At the MACE-MPA-0 (machine-learned potential) level, SrCa3Zn2N4 (Amm2) shows a shear sound speed (polycrystalline) of 3.262 km s⁻¹ and a Debye temperature from elastic wave velocities of 419.8 K.

According to MACE-MPA-0 (machine-learned potential), Co3NiHfZrSi4 (P2) has a shear sound speed (polycrystalline) of 3.552 km s⁻¹ and a Debye temperature from elastic wave velocities of 493.8 K.

At the SevenNet-l3i5 (machine-learned potential) level, Rb2Cd8As3P3 (P2/m) shows a shear sound speed (polycrystalline) of 1.636 km s⁻¹ and a Debye temperature from elastic wave velocities of 180.2 K.

According to PET-OMAD-S+D3(BJ) (machine-learned potential), Cd4MgZn3Te8 (cadmium magnesium zinc telluride) (I-4m2) has a shear sound speed (polycrystalline) of 1.677 km s⁻¹ and a Debye temperature from elastic wave velocities of 179.5 K.

At the PET-OMAD-S (machine-learned potential) level, Pd4Te5Se3 (P3m1) shows a shear sound speed (polycrystalline) of 1.706 km s⁻¹ and a Debye temperature from elastic wave velocities of 203.9 K.

At the PET-OMAD-S (machine-learned potential) level, SrCa7 (P-6m2) shows a shear sound speed (polycrystalline) of 2.065 km s⁻¹ and a Debye temperature from elastic wave velocities of 197.8 K.

According to SevenNet-l3i5 (machine-learned potential), Mn9AgIr2N3 (manganese silver iridium nitride) (P-3m1) has a shear sound speed (polycrystalline) of 2.404 km s⁻¹ and a Debye temperature from elastic wave velocities of 352.6 K.

At the SevenNet-0 (machine-learned potential) level, MgZn2Cd3O6 (magnesium zinc cadmium oxide) (Cm) shows a shear sound speed (polycrystalline) of 2.244 km s⁻¹ and a Debye temperature from elastic wave velocities of 309.0 K.

At the SevenNet-l3i5 (machine-learned potential) level, Hf3ZrN4 (Pm-3m) shows a shear sound speed (polycrystalline) of 3.160 km s⁻¹ and a Debye temperature from elastic wave velocities of 461.4 K.

At the PET-MAD-S 1.6 (machine-learned potential) level, CsK3Cl4 (Pm-3m) shows a shear sound speed (polycrystalline) of 2.037 km s⁻¹ and a Debye temperature from elastic wave velocities of 206.2 K.

According to GGA-PBEsol, Al3GaAs4 (aluminum gallium arsenide) (P-43m) has a shear sound speed (polycrystalline) of 3.131 km s⁻¹ and a Debye temperature from elastic wave velocities of 364.7 K.

At the PET-OMAD-S (machine-learned potential) level, CdMgZn2S3Se (Cm) shows a shear sound speed (polycrystalline) of 2.338 km s⁻¹ and a Debye temperature from elastic wave velocities of 278.4 K.

According to PET-OMat-S (machine-learned potential), HfMn3Fe3Si4Ge2 (P1) (remark: not the ground state) has a shear sound speed (polycrystalline) of 3.627 km s⁻¹ and a Debye temperature from elastic wave velocities of 509.6 K.

At the GGA-PBEsol level, Ga4AlP4As (R3m) shows a shear sound speed (polycrystalline) of 3.495 km s⁻¹ and a Debye temperature from elastic wave velocities of 421.0 K.

According to PET-OMAD-S+D3(BJ) (machine-learned potential), Sr4SeS3 (Pm-3m) has a shear sound speed (polycrystalline) of 2.834 km s⁻¹ and a Debye temperature from elastic wave velocities of 314.8 K.

According to SevenNet-0 (machine-learned potential), Ga2AlInO6 (gallium aluminum indium oxide) (R3) has a shear sound speed (polycrystalline) of 3.552 km s⁻¹ and a Debye temperature from elastic wave velocities of 542.4 K.

At the GGA-PBEsol level, CuZnS4 (copper zinc sulfide) (P21/c) shows a shear sound speed (polycrystalline) of 3.193 km s⁻¹ and a Debye temperature from elastic wave velocities of 419.2 K.

According to PET-OMAD-S+D3(BJ) (machine-learned potential), Sn4S6TeSe (R3m) has a shear sound speed (polycrystalline) of 2.269 km s⁻¹ and a Debye temperature from elastic wave velocities of 262.9 K.

According to MACE-MPA-0 (machine-learned potential), Ba2NbRuO6 (barium niobium ruthenium oxide) (Fm-3m) has a shear sound speed (polycrystalline) of 3.121 km s⁻¹ and a Debye temperature from elastic wave velocities of 433.1 K.

According to SevenNet-l3i5 (machine-learned potential), ScInAl2O6 (scandium indium aluminum oxide) (R3) has a shear sound speed (polycrystalline) of 4.294 km s⁻¹ and a Debye temperature from elastic wave velocities of 650.0 K.

At the MACE-MPA-0 (machine-learned potential) level, Ca10ZnCdO12 (calcium zinc cadmium oxide) (C2/m) shows a shear sound speed (polycrystalline) of 3.936 km s⁻¹ and a Debye temperature from elastic wave velocities of 544.1 K.

According to GFN1-xTB (tight binding), Ga4AsP3 (P-43m) has a shear sound speed (polycrystalline) of 2.924 km s⁻¹ and a Debye temperature from elastic wave velocities of 341.7 K.

At the PET-OMAD-S (machine-learned potential) level, AlInB3N5 (Cm) shows a shear sound speed (polycrystalline) of 5.416 km s⁻¹ and a Debye temperature from elastic wave velocities of 889.4 K.

According to PET-OMat-S (machine-learned potential), Nb4C4N (Cm) has a shear sound speed (polycrystalline) of 4.718 km s⁻¹ and a Debye temperature from elastic wave velocities of 677.0 K.

At the PET-OMAD-S (machine-learned potential) level, In2Al3As4Sb (Cm) shows a shear sound speed (polycrystalline) of 2.479 km s⁻¹ and a Debye temperature from elastic wave velocities of 277.6 K.

According to GGA-PBEsol, In2GaAlAs3P (Cm) has a shear sound speed (polycrystalline) of 2.656 km s⁻¹ and a Debye temperature from elastic wave velocities of 302.7 K.

At the MACE-MPA-0 (machine-learned potential) level, Li4MgHg3 intermetallic (Im-3m) shows a shear sound speed (polycrystalline) of 1.471 km s⁻¹ and a Debye temperature from elastic wave velocities of 184.6 K.

At the MACE-MPA-0 (machine-learned potential) level, Si7C (P-43m) shows a shear sound speed (polycrystalline) of 3.959 km s⁻¹ and a Debye temperature from elastic wave velocities of 508.3 K.

According to GFN1-xTB (tight binding), In2Ga4Al6As3P9 (P1) has a shear sound speed (polycrystalline) of 2.914 km s⁻¹ and a Debye temperature from elastic wave velocities of 343.3 K.

At the PET-MAD-S 1.6 (machine-learned potential) level, Be6Te5S (Cm) shows a shear sound speed (polycrystalline) of 3.005 km s⁻¹ and a Debye temperature from elastic wave velocities of 358.0 K.

At the PET-MAD-S 1.6 (machine-learned potential) level, Li4Zn4SbP3 (P-43m) shows a shear sound speed (polycrystalline) of 3.377 km s⁻¹ and a Debye temperature from elastic wave velocities of 432.5 K.

According to MACE-MPA-0 (machine-learned potential), MgZnSn2O6 (R3) has a shear sound speed (polycrystalline) of 3.257 km s⁻¹ and a Debye temperature from elastic wave velocities of 477.0 K.